Relaxed structures from a DFT study of a free-standing (101) film of 8 cation layers cut from tetragonal (P42/nmc) Hf0.5Zr0.5O2; indexed on a 3.6 × 3.6 × 5.2 Å cell, Hf and Zr in alternate planes, with 4 × (O replaced by 2 F) on each face per 45 Å² cell

They can include metastable forms, forms that only their symmetry keeps from distorting, and reference structures, such as a clean host or a free molecule. Many lattices were held, and may come from another functional. Learned potentials proposed many of the starting structures, and made any amorphous part.

A film (16 F, 16 Hf, 56 O and 16 Zr atoms), relaxed in r2SCAN+rVV10:
104
Lattice="7.1594 0 0 3.5797 6.2971 0 0 0 39.7" pbc="T T F"
F 5.616 1.533 6.992
F 7.438 3.697 7.613
F 9.479 5.505 8.026
F 3.086 1.843 8.059
F 4.574 6.193 8.187
Zr 5.158 1.181 8.771
F 7.158 5.983 8.847
O 4.943 3.357 9.044
Hf 6.787 4.013 9.381
Zr 1.782 1.257 9.516
Hf 3.525 4.778 9.501
O 7.011 1.912 9.592
F 9.043 3.442 9.61
F 3.709 1.567 10.43
O 5.227 5.672 10.394
O 9.308 6.019 10.405
O 7.115 4.142 11.438
O 3.562 4.159 11.538
O 1.703 1.623 11.735
O 5.395 1.564 12.228
Zr 9.003 5.651 12.376
Hf 3.549 2.368 12.538
Zr 5.36 5.502 12.472
Hf 7.164 2.424 12.603
O 3.536 0.08 13.01
O 0.062 0.088 13.104
O 5.377 3.731 13.435
O 8.907 3.717 13.367
O 3.515 2.23 14.573
O 7.159 2.244 14.618
O 5.373 5.88 14.925
O 8.984 5.866 14.875
Zr 8.969 3.58 15.434
Hf 3.612 0.359 15.483
Hf 7.176 0.389 15.523
Zr 5.415 3.559 15.487
O 7.184 4.439 15.963
O 3.615 4.396 16.107
O 1.712 1.728 16.396
O 5.337 1.676 16.373
O 3.476 0.182 17.513
O 7.101 0.232 17.603
O 5.486 3.84 17.842
O 8.93 3.97 17.851
Zr 1.851 1.5 18.405
Zr 5.439 1.598 18.448
Hf 3.657 4.603 18.402
Hf 7.203 4.729 18.556
O 3.605 2.439 18.74
O 7.258 2.415 19.114
O 5.335 5.918 19.378
O 8.707 6.117 19.441
O 3.308 4.394 20.421
O 5.349 2.173 20.747
O 7.108 4.545 20.672
O 1.986 1.812 20.798
Hf 7.29 2.566 21.326
Zr 9.029 5.712 21.402
Zr 5.512 5.956 21.448
O 7.177 0.439 21.588
Hf 3.643 2.752 21.598
O 3.76 0.489 22.114
O 8.909 3.841 22.398
O 4.97 4.251 22.487
O 6.77 2.364 23.339
O 1.784 0.35 23.67
O 3.552 2.575 23.745
O 9.192 6.089 23.759
Hf 3.743 0.568 24.316
Zr 5.47 3.668 24.379
Zr 9.124 3.989 24.446
O 7.174 4.757 24.479
Hf 7.237 0.791 24.587
O 3.82 4.866 25.095
O 5.346 1.788 25.412
O 8.462 2.338 25.495
O 3.112 0.358 26.299
O 8.966 4.7 26.618
O 5.659 4.073 26.674
O 7.156 0.607 26.763
Hf 3.806 4.883 27.182
Zr 1.892 1.712 27.376
O 3.618 2.805 27.398
Zr 5.572 1.999 27.466
Hf 7.256 5.07 27.576
O 7.373 2.912 28.129
O 5.363 6.021 28.38
O 4.805 0.354 28.454
F 2.984 4.648 29.15
O 2.137 2.088 29.578
F 7.092 0.765 29.749
O 5.347 2.638 29.753
O 7.175 4.874 29.786
Zr 2.016 0.082 30.374
Hf 7.32 2.861 30.371
Zr 8.878 6.049 30.417
Hf 3.674 2.889 30.838
O 3.727 0.81 31.092
F 4.419 4.9 31.139
F 9.036 4.067 31.267
F 1.191 1.503 31.718
F 6.081 0.374 32.044
F 6.523 3.487 31.999
F 3.794 2.867 32.708

A film (16 F, 16 Hf, 56 O and 16 Zr atoms), relaxed in r2SCAN+rVV10:
104
Lattice="7.1594 0 0 3.5797 6.2971 0 0 0 38.9" pbc="T T F"
F 5.291 0.818 6.994
F 6.828 4.376 7.646
F 4.23 2.988 7.908
F 7.515 1.781 8.163
F 3.283 0.478 8.438
F 10.404 5.757 8.403
Zr 5.46 1.35 8.782
O 8.946 3.597 9.358
Hf 3.754 4.196 9.506
Hf 7.28 4.843 9.452
Zr 1.856 1.537 9.617
F 5.781 3.331 9.67
O 3.74 2.16 10.206
O 5.368 5.738 10.178
O 8.646 6.139 10.201
F 7.029 1.456 10.435
O 7.239 4.31 11.489
O 3.516 4.418 11.498
O 1.794 1.699 11.751
O 5.357 1.591 12.253
Hf 3.585 2.522 12.449
Zr 5.339 5.635 12.356
Zr 8.908 5.737 12.362
Hf 7.138 2.496 12.505
O 3.483 0.184 12.996
O 7.221 0.195 13.034
O 5.358 3.831 13.285
O 8.964 3.789 13.307
O 3.58 2.337 14.504
O 7.155 2.352 14.514
O 8.929 5.958 14.727
O 5.362 5.907 14.851
Hf 3.566 0.47 15.382
Hf 7.144 0.457 15.383
Zr 5.357 3.647 15.393
Zr 8.944 3.63 15.353
O 3.551 4.502 15.964
O 7.169 4.49 15.974
O 1.781 1.758 16.254
O 5.373 1.752 16.262
O 3.575 0.309 17.435
O 7.154 0.304 17.44
O 5.359 3.913 17.717
O 8.942 3.892 17.758
Zr 1.783 1.607 18.311
Zr 5.362 1.593 18.324
Hf 3.567 4.739 18.338
Hf 7.155 4.743 18.33
O 3.578 2.458 18.914
O 7.147 2.456 18.922
O 5.369 6.019 19.202
O 8.939 6.018 19.209
O 3.568 4.57 20.387
O 7.159 4.57 20.388
O 1.788 1.865 20.69
O 5.358 1.868 20.702
Hf 3.569 2.709 21.296
Hf 7.157 2.704 21.281
Zr 5.366 5.883 21.255
Zr 8.942 5.861 21.28
O 3.572 0.413 21.889
O 7.155 0.428 21.853
O 5.355 3.993 22.136
O 8.952 3.989 22.17
O 3.564 2.521 23.345
O 7.171 2.531 23.338
O 5.348 6.164 23.638
O 8.96 6.151 23.649
Hf 7.162 0.681 24.245
Zr 8.932 3.848 24.245
Zr 5.354 3.87 24.165
Hf 3.575 0.645 24.266
O 7.126 4.74 24.678
O 3.581 4.688 24.814
O 5.37 1.957 25.06
O 1.794 1.98 25.18
O 7.199 0.493 26.308
O 3.651 0.434 26.402
O 5.401 4.128 26.545
O 8.858 4.416 26.569
Zr 5.288 1.937 27.033
Zr 1.75 1.713 27.242
Hf 3.566 4.902 27.2
O 3.483 2.769 27.302
Hf 7.084 4.89 27.35
O 7.151 2.676 27.727
F 5.668 0.259 28.261
O 5.364 6.14 28.253
F 5.232 3.015 29.088
O 3.135 4.597 29.169
O 7.427 4.756 29.378
O 1.82 2.285 29.489
F 3.868 1.043 29.554
Hf 7.071 2.774 30.143
Zr 2.105 0.167 30.316
Zr 9.11 5.826 30.448
O 7.263 0.699 30.481
Hf 3.529 3.125 30.526
F 5.159 4.572 30.967
F 5.25 2.046 31.254
O 2.608 4.463 31.615
F 7.352 5.933 31.591
F 2.561 1.693 31.72
F 7.463 3.272 31.906

A film (16 F, 16 Hf, 56 O and 16 Zr atoms), relaxed in r2SCAN+rVV10:
104
Lattice="7.1594 0 0 3.5797 6.2971 0 0 0 38.3" pbc="T T F"
F 2.127 1.074 7.014
F 4.357 2.683 7.163
F 5.555 4.695 7.376
F 7.903 6.129 7.427
O 7.042 2.507 7.918
F 10.446 6.118 7.891
O 9.108 3.774 8.349
Zr 5.369 1.401 8.38
Hf 3.846 4.262 8.624
Hf 7.201 4.508 8.643
Zr 1.648 1.611 8.755
O 3.604 2.085 9.395
F 5.525 3.341 9.504
O 5.584 5.874 9.496
F 8.495 6.069 9.699
F 6.953 1.177 9.913
O 7.476 4.101 10.643
O 3.481 4.506 10.634
O 1.772 1.677 11.17
O 5.228 1.536 11.56
Zr 5.283 5.729 11.552
Hf 3.527 2.628 11.681
Hf 7.033 2.426 11.802
Zr 8.893 5.654 11.814
O 7.18 0.185 12.397
O 7.032 6.211 12.394
O 5.351 3.859 12.483
O 9.084 3.801 12.655
O 3.6 2.284 13.736
O 7.145 2.369 13.796
O 8.922 5.943 14.07
O 5.313 5.869 14.246
Zr 5.333 3.653 14.639
Hf 3.527 0.45 14.664
Hf 7.124 0.473 14.709
Zr 8.928 3.611 14.705
O 3.533 4.451 15.284
O 7.149 4.466 15.279
O 1.771 1.745 15.554
O 5.382 1.766 15.558
O 3.575 0.305 16.727
O 7.14 0.29 16.753
O 5.342 3.901 17.028
O 8.925 3.884 17.056
Zr 1.765 1.592 17.631
Zr 5.346 1.591 17.616
Hf 3.555 4.723 17.644
Hf 7.13 4.74 17.62
O 3.556 2.445 18.224
O 7.133 2.452 18.216
O 5.368 6.009 18.503
O 8.929 6.01 18.511
O 3.58 4.561 19.691
O 7.146 4.564 19.687
O 1.753 1.853 19.985
O 5.354 1.869 20.004
Hf 3.546 2.689 20.593
Hf 7.138 2.714 20.585
Zr 8.904 5.842 20.576
Zr 5.348 5.86 20.563
O 3.547 0.429 21.139
O 7.125 0.4 21.192
O 5.377 3.984 21.463
O 8.949 3.975 21.461
O 3.566 2.516 22.639
O 7.213 2.526 22.651
O 8.884 6.117 22.93
O 5.351 6.164 22.932
Hf 7.099 0.638 23.449
Zr 5.32 3.851 23.505
Hf 3.527 0.671 23.597
Zr 8.907 3.817 23.565
O 3.557 4.72 24.055
O 7.093 4.699 24.096
O 5.374 1.911 24.329
O 1.91 1.987 24.52
O 7.236 0.526 25.54
O 3.638 0.448 25.71
O 5.304 4.087 25.848
O 8.904 4.341 25.841
Zr 5.424 1.767 26.324
Hf 7.063 4.846 26.54
Hf 3.521 4.997 26.515
Zr 1.704 1.643 26.592
F 3.506 2.722 26.638
O 7.169 2.688 26.858
O 5.755 0.164 27.496
O 5.325 6.075 27.516
F 5.254 2.761 28.283
O 3.212 4.491 28.463
O 7.414 4.68 28.58
O 1.788 2.335 28.696
F 3.795 0.943 28.773
Hf 7.075 2.782 29.524
Zr 9.141 5.898 29.465
Zr 5.685 6.13 29.647
Hf 3.636 2.967 29.748
O 7.34 0.602 29.787
O 5.268 4.283 30.179
F 5.308 1.757 30.447
F 2.613 4.366 30.84
F 7.54 5.803 30.799
F 2.65 1.578 30.935
F 7.599 3.106 31.286

A film (16 F, 16 Hf, 56 O and 16 Zr atoms), relaxed in r2SCAN+rVV10:
104
Lattice="7.1594 0 0 3.5797 6.2971 0 0 0 38.1" pbc="T T F"
F 4.977 0.974 6.98
F 2.81 2.609 7.087
F 6.381 6.045 7.219
F 8.659 4.622 7.353
F 7.263 2.188 7.548
F 3.85 5.931 7.796
Zr 1.826 1.201 8.307
O 5.296 3.621 8.361
Hf 3.292 4.112 8.549
Zr 5.45 1.515 8.725
Hf 7.063 4.655 8.705
F 8.644 3.206 9.248
O 3.529 2.012 9.311
O 8.728 5.834 9.476
O 5.826 6.028 9.602
F 7.326 1.239 9.729
O 3.57 4.368 10.549
O 6.951 4.14 10.692
O 5.398 1.679 11.071
O 1.885 1.555 11.468
Zr 5.459 5.664 11.648
Zr 9.017 5.66 11.558
Hf 3.634 2.549 11.666
Hf 7.257 2.402 11.764
O 3.695 0.04 12.305
O 7.151 0.146 12.272
O 8.949 3.828 12.495
O 5.217 3.812 12.574
O 3.559 2.297 13.716
O 7.133 2.335 13.749
O 5.398 5.937 14.03
O 8.999 5.89 14.13
Hf 3.626 0.447 14.622
Zr 5.379 3.621 14.623
Zr 8.979 3.644 14.611
Hf 7.2 0.446 14.657
O 3.611 4.467 15.234
O 7.169 4.468 15.208
O 1.765 1.762 15.507
O 5.359 1.75 15.51
O 3.57 0.298 16.681
O 7.166 0.294 16.696
O 5.39 3.892 17
O 8.961 3.903 16.979
Zr 1.803 1.591 17.564
Zr 5.379 1.598 17.571
Hf 3.597 4.724 17.589
Hf 7.176 4.739 17.581
O 7.174 2.445 18.177
O 3.589 2.459 18.155
O 5.373 6.013 18.461
O 8.945 6.014 18.451
O 3.577 4.565 19.638
O 7.164 4.567 19.636
O 1.812 1.863 19.946
O 5.371 1.864 19.938
Hf 3.591 2.708 20.546
Hf 7.172 2.697 20.523
Zr 5.384 5.864 20.524
Zr 8.963 5.863 20.51
O 3.597 0.406 21.146
O 7.171 0.431 21.088
O 5.359 3.985 21.406
O 8.954 3.986 21.401
O 3.564 2.528 22.592
O 7.146 2.527 22.58
O 8.995 6.136 22.883
O 5.359 6.152 22.893
Hf 3.609 0.641 23.487
Hf 7.167 0.688 23.489
Zr 5.404 3.838 23.466
Zr 8.982 3.864 23.451
O 7.19 4.734 23.911
O 3.613 4.666 24.117
O 1.756 1.957 24.35
O 5.342 1.967 24.371
O 7.045 0.496 25.539
O 3.568 0.44 25.584
O 5.506 4.208 25.833
O 8.911 4.196 25.846
Zr 1.846 1.866 26.339
Zr 5.401 1.786 26.433
Hf 3.679 4.918 26.435
O 3.632 2.753 26.609
Hf 7.219 4.96 26.596
O 7.177 2.623 27.089
O 1.604 0.08 27.386
O 8.892 6.246 27.56
F 1.925 3.071 28.406
O 3.973 4.57 28.482
O 6.961 4.77 28.652
O 5.28 2.326 28.827
F 3.222 1.123 28.858
Hf 7.206 2.789 29.38
Zr 5.227 5.923 29.412
Zr 5.04 0.188 29.567
O 7.065 0.708 29.72
Hf 3.555 3.097 29.798
F 9.225 4.666 30.344
F 1.842 2.151 30.57
F 6.815 5.98 30.78
F 4.535 4.51 30.887
F 4.507 1.723 31.031
F 6.728 3.338 31.12

A film (16 F, 16 Hf, 56 O and 16 Zr atoms), relaxed in r2SCAN+rVV10:
104
Lattice="7.1594 0 0 3.5797 6.2971 0 0 0 38.9" pbc="T T F"
F 4.934 0.873 6.978
F 2.772 2.513 7.109
F 6.338 5.947 7.231
F 8.61 4.52 7.358
F 7.216 2.084 7.545
F 3.806 5.819 7.796
Zr 1.775 1.102 8.319
O 5.251 3.516 8.385
Hf 3.243 4.012 8.575
Zr 5.409 1.411 8.723
Hf 7.018 4.555 8.711
F 8.592 3.102 9.249
O 3.485 1.896 9.329
O 8.695 5.727 9.481
O 5.768 5.921 9.608
F 7.278 1.128 9.726
O 3.506 4.245 10.582
O 6.912 4.051 10.7
O 5.38 1.58 11.069
O 1.798 1.49 11.472
Zr 5.431 5.57 11.65
Zr 8.982 5.572 11.567
Hf 3.596 2.39 11.672
Hf 7.182 2.337 11.811
O 3.654 0.029 12.204
O 7.127 0.027 12.323
O 8.827 3.765 12.543
O 5.209 3.698 12.586
O 3.45 2.187 13.708
O 7.044 2.229 13.818
O 5.444 5.84 14.036
O 8.913 5.909 14.137
Hf 7.208 0.291 14.63
Zr 8.975 3.54 14.604
Zr 5.384 3.586 14.649
Hf 3.59 0.423 14.734
O 3.575 4.431 15.01
O 7.199 4.387 15.309
O 1.718 1.648 15.56
O 5.108 1.796 15.628
O 6.908 0.125 16.647
O 3.477 0.235 16.842
O 9.086 3.822 16.999
O 5.309 4.112 16.976
Hf 7.238 4.573 17.542
Zr 5.4 1.44 17.599
Zr 1.87 1.64 17.628
O 7.138 2.437 17.823
Hf 3.598 4.744 17.789
O 3.692 2.463 18.307
O 8.871 5.868 18.587
O 4.971 6.216 18.671
O 6.763 4.373 19.556
O 1.739 2.291 19.892
O 3.501 4.565 19.917
O 5.555 1.801 19.967
Hf 3.69 2.569 20.516
Zr 5.419 5.696 20.583
Zr 9.084 5.987 20.642
O 3.559 0.451 20.725
Hf 7.19 2.777 20.786
O 7.336 0.539 21.304
O 5.304 3.826 21.603
O 8.457 4.307 21.68
O 3.117 2.37 22.505
O 5.34 0.378 22.841
O 5.593 6.092 22.933
O 7.099 2.6 22.951
Hf 7.307 0.588 23.474
Zr 9.004 3.729 23.558
Zr 5.548 4.015 23.652
O 3.569 4.776 23.666
Hf 3.634 0.793 23.772
O 7.368 4.896 24.312
O 1.75 1.81 24.559
O 4.812 2.367 24.675
O 6.664 0.387 25.458
O 5.35 4.732 25.842
O 9.19 4.12 25.913
O 3.55 0.615 25.957
Zr 5.445 1.76 26.54
Zr 1.968 2.006 26.55
O 7.152 2.815 26.486
Hf 7.315 4.898 26.534
Hf 3.632 5.148 26.746
O 3.779 2.949 27.331
O 1.192 0.439 27.627
O 8.956 6.144 27.607
O 6.663 4.684 28.538
F 8.813 3.003 28.55
O 5.72 2.203 28.78
F 3.387 0.961 28.927
O 3.574 4.93 29.022
Hf 3.835 2.932 29.452
Zr 5.698 0.239 29.58
Zr 5.385 5.965 29.558
Hf 7.309 3.105 30.056
O 7.446 1.017 30.171
F 8.353 4.95 30.481
F 5.256 3.994 30.572
F 2.329 2.754 30.765
F 4.708 1.525 30.894
F 6.169 6.278 31.264
F 7.112 3.089 31.922

A film (16 F, 16 Hf, 56 O and 16 Zr atoms), relaxed in r2SCAN+rVV10:
104
Lattice="7.1594 0 0 3.5797 6.2971 0 0 0 39" pbc="T T F"
F 5.36 1.182 7
F 8 4.325 7.695
F 3.01 2.796 8.04
F 7.735 1.557 8.158
F 3.484 0.273 8.356
F 10.213 5.62 8.467
O 5.701 3.289 8.779
Zr 5.547 1.193 8.863
Hf 3.952 4.057 9.375
Hf 7.197 4.627 9.397
Zr 2.073 1.362 9.486
O 5.395 5.645 9.919
F 8.79 3.37 9.982
O 3.949 2.117 10.179
F 7.07 1.294 10.406
O 8.463 5.924 10.386
O 6.628 3.856 11.321
O 3.614 4.441 11.332
O 2.027 1.368 11.626
Zr 5.461 5.445 12.229
O 5.384 1.503 12.435
Hf 7.37 2.278 12.386
Hf 3.668 2.551 12.397
Zr 9.14 5.699 12.392
O 0.266 0.204 13.034
O 8.949 3.654 12.97
O 7.18 5.837 13.144
O 4.852 3.907 13.482
O 3.078 1.911 14.263
O 7.141 2.482 14.363
O 9.21 5.697 14.641
Zr 9.043 3.501 15.178
Hf 3.797 0.269 15.278
O 5.375 5.836 15.252
Hf 7.228 0.584 15.38
Zr 5.556 3.701 15.461
O 5.344 1.664 15.965
O 7.41 4.529 16.011
O 3.585 3.867 16.151
O 1.29 1.932 16.436
O 3.531 0.477 17.305
O 10.281 6.252 17.251
O 5.61 3.737 17.64
Zr 5.436 1.512 18.161
O 8.934 3.864 18.225
Hf 3.76 4.585 18.278
Zr 1.947 1.717 18.413
Hf 7.216 4.917 18.354
O 3.799 2.533 18.968
O 5.329 5.987 18.972
O 7.144 1.911 19.114
O 8.463 6.244 19.396
O 6.733 4.303 20.248
O 3.505 4.762 20.3
O 1.996 1.786 20.629
Zr 5.423 5.839 21.147
O 5.341 1.891 21.157
Hf 7.31 2.608 21.26
Hf 3.62 2.919 21.35
Zr 9.07 6.032 21.387
O 7.339 0.528 21.921
O 8.886 4.019 22.004
O 3.548 0.019 22.073
O 4.925 4.249 22.356
O 3.219 2.381 23.275
O 7.058 2.702 23.295
O 9.107 6.149 23.615
Zr 8.994 3.896 24.144
O 5.326 6.227 24.088
Hf 3.685 0.63 24.277
Hf 7.167 0.892 24.332
Zr 5.454 4.019 24.351
O 7.28 4.822 24.749
O 3.549 4.497 25.014
O 5.266 2.046 25.077
O 1.434 2.221 25.279
O 6.851 0.498 26.319
O 3.502 0.582 26.356
O 5.524 4.252 26.624
O 8.865 4.325 26.874
Zr 5.357 1.882 27.213
Zr 1.797 2.03 27.22
Hf 3.665 4.972 27.238
O 3.607 2.846 27.476
Hf 7.167 5.144 27.463
O 7.099 2.632 27.984
O 1.57 0.156 28.146
O 5.121 0.175 28.438
F 1.834 3.208 29.28
O 3.867 4.707 29.307
O 6.85 4.88 29.487
F 3.076 1.281 29.731
O 5.173 2.487 29.759
Zr 5.133 6.04 30.22
Hf 7.112 2.931 30.26
Zr 4.934 0.386 30.441
O 6.997 0.852 30.544
Hf 3.442 3.262 30.68
F 9.135 4.857 31.187
F 1.739 2.362 31.481
F 6.706 6.11 31.61
F 4.437 4.684 31.732
F 4.357 1.871 31.93
F 6.611 3.472 32
